Calculations on the (010) surface of monoclinic LaTaN₂O (#11) (7.8 Å thin film) with r2SCAN+D3(BJ)-ATM yield a surface energy σ of 1.2 J/m^2.